First-principles data

Crystal  Case  Functional  Substitution energy [eV]
pseudobrookite-type MgO5Ti2  indium-on-magnesium substitution, 1 in 6  MACE-MPA-0 (machine-learned potential)  3.3